Simulation summary

At the r2SCAN+rVV10 with HSE06 band edges level, an InP(110)/KAuO2(010) junction, lattice match 2 shows a VBO (InP relative to KAuO2) of -0.502 eV and a CBO (InP relative to KAuO2) of -2.02 eV. According to r2SCAN, ZrNi2Al5 in I4/mmm has a ΔEf of -0.62 eV atom⁻¹. At the r2SCAN+rVV10 with HSE06 band edges level, a KHoS2(0001)/AgCuS(100) junction (remark: 4f levels left out) shows a VBO (KHoS2 relative to AgCuS) of -0.129 eV and a CBO (KHoS2 relative to AgCuS) of 1.92 eV. According to r2SCAN+rVV10 with HSE06 band edges, a WTe2(001)/SrHBr(001) Schottky contact (remark: this method failed a lab check: a barrier's change between two metals on one substrate) has a Schottky barrier to the conduction band of 2.39 eV and a Schottky barrier to the valence band of 2.39 eV. At the r2SCAN+rVV10 level, P63/mmc Mg(0001) on Fm-3m Au(111) shows an interfacial work of separation of 2.47 J m⁻², a shortest nearest-neighbour distance across the interface of 2.59 Å and a contact potential difference Φ(Mg) − Φ(Au) of -1.36 eV. According to r2SCAN, Ni2Si on Ge(001) has an areal energy density of the interface of 1.30 J m⁻². According to r2SCAN+rVV10, a Pt2Si3(10-10)/CdP2(100) stack (remark: this method failed a lab check: work of separation) has an interfacial work of separation of 1.09 J m⁻². At the r2SCAN+rVV10 level, an Y2SiO5(20-1)/Tm2O2S(0001) stack shows an interfacial work of separation of 1.42 J m⁻², a shortest nearest-neighbour distance across the interface of 2.20 Å and an interface dipole Δ of -0.329 eV. According to r2SCAN+rVV10, a TiC(100)/BaHfN2(001) stack (remark: this method failed a lab check: work of separation) has an interfacial work of separation of 1.09 J m⁻². At the r2SCAN level, Ba2CuScO4 in P4/mmm shows a D_calc of 5.47 g/cm3, a formation energy with respect to competing phases of -41 meV/atom and an E_coh of 5.72 eV atom⁻¹. According to r2SCAN+rVV10, Ni(111) on CaF2(111) (fluorite structure) has a metal–substrate distance of 2.24 Å. At the r2SCAN+rVV10 with HSE06 band edges level, a BaNiF6(10-10)/PtS(101) junction shows a VBO (BaNiF6 relative to PtS) of -3.25 eV and a CBO (BaNiF6 relative to PtS) of -0.833 eV. At the r2SCAN with HSE06 band edges level, InMo/SiO2 (remark: a learned potential made the glass; doubtful) shows a Schottky barrier to the valence band of 4.99 eV. According to r2SCAN+rVV10 with HSE06 band edges, a LaScO3(001)/Cu2O(110) junction has a VBO (LaScO3 relative to Cu2O) of -2.33 eV and a CBO (LaScO3 relative to Cu2O) of 1.55 eV. According to r2SCAN+rVV10 with HSE06 band edges, monolayer ZrS2 on Ti3C2Cl2 (remark: this method failed a lab check: a barrier's change between two contacts, against spectra) has a Schottky barrier to the conduction band of 0.257 eV and a Schottky barrier to the valence band of 1.73 eV. At the r2SCAN+rVV10 level, a Ta2N(10-10)/FeNi3(110) stack shows an interfacial work of separation of 4.20 J m⁻², a shortest nearest-neighbour distance across the interface of 1.90 Å and a contact potential difference Φ(Ta2N) − Φ(FeNi3) of -0.163 eV. According to r2SCAN+rVV10, Fm-3m Ag(110) on P63/mmc MoTe2(0001), fit 2 (remark: this method failed a lab check: work of separation) has an interfacial work of separation of 0.834 J m⁻². According to r2SCAN+rVV10 with HSE06 band edges, an Au(110)/NdScO3(001) Schottky contact (remark: this method failed a lab check: a barrier's change between two metals on one substrate; 4f levels left out) has a Schottky barrier to the conduction band of 3.90 eV and a Schottky barrier to the valence band of 2.22 eV. According to r2SCAN+rVV10 with HSE06 band edges, a MgO(100)/Al4CO4(010) junction has a VBO (MgO relative to Al4CO4) of 0.531 eV and a CBO (MgO relative to Al4CO4) of 2.01 eV. At the r2SCAN+rVV10 with HSE06 band edges level, a CoSi2(111)/AgGaS2(110) Schottky contact (remark: this method failed a lab check: a barrier's change between two metals on one substrate) shows a Schottky barrier to the conduction band of 0.428 eV and a Schottky barrier to the valence band of 1.84 eV. According to r2SCAN+rVV10, a NiB(110)/YScO3(001) stack has a shortest nearest-neighbour distance across the interface of 1.88 Å and an interface dipole Δ of 0.0462 eV. At the r2SCAN+rVV10 level, Sb(0001) on LiNbO3(11−20) (lithium niobate structure) (remark: this method failed a lab check: a work of adhesion's change between two substrates) shows an interfacial work of separation of 0.320 J m⁻² and an interfacial work of adhesion (bounded above by 2γ of the metal) of 0.319 J m⁻². According to r2SCAN+rVV10 with HSE06 band edges, a Hg2GeSe4(001)/GaAs(110) junction, lattice match 2 has a VBO (Hg2GeSe4 relative to GaAs) of -1.19 eV and a CBO (Hg2GeSe4 relative to GaAs) of -1.37 eV. According to r2SCAN+rVV10 with HSE06 band edges, P42/mnm ZnF2(100) on P42/mnm SnO2(110), fit 4 has a VBO (ZnF2 relative to SnO2) of -1.00 eV and a CBO (ZnF2 relative to SnO2) of 2.30 eV. At the r2SCAN+rVV10 level, a MgAu(110)/Y2SiO5(20-1) stack shows a shortest nearest-neighbour distance across the interface of 1.99 Å and an interface dipole Δ of 0.966 eV. According to HSE06 with r2SCAN's spin-orbit shift, the arsenene/Bi2Te3 vdW heterojunction has a calculated band gap Eg of arsenene of 2.12 eV. At the r2SCAN level, a TaYO4 gate dielectric on GaN (remark: a learned potential made the glass) shows an insulator density of 6.55 g/cm3 and a high-frequency dielectric constant of the insulator of 3.91. At the r2SCAN+rVV10 with HSE06 band edges level, an InBr(110)/GaAs(110) junction shows a VBO (InBr relative to GaAs) of -0.449 eV and a CBO (InBr relative to GaAs) of -0.449 eV. At the r2SCAN level, Sc4AlN3 in P63/mmc shows a strain ε of the best symmetry-retaining coincidence lattice with GaN(0001) of 0.3 %, a minimum matching area on GaN(0001) within 2% lattice mismatch of 9 Å², a lattice mismatch strain with GaN(0001) for the best simple match that retains symmetry of 0.3 % and an in-plane strain for the best simple epitaxial match to (0001)-oriented GaN of 0.3 %. According to r2SCAN+rVV10, a TmIn3(111)/NiBr2(0001) stack has a shortest nearest-neighbour distance across the interface of 3.09 Å and an interface dipole Δ of -0.780 eV. At the r2SCAN+rVV10 level, a Si2CN4(100)/AlSb(110) stack shows an interfacial work of separation of 0.939 J m⁻², a shortest nearest-neighbour distance across the interface of 1.88 Å and an interface dipole Δ of 0.589 eV. At the r2SCAN level, ZrNb3C4 in Pm-3m shows a net spin moment of 0.00 Bohr magnetons per atom.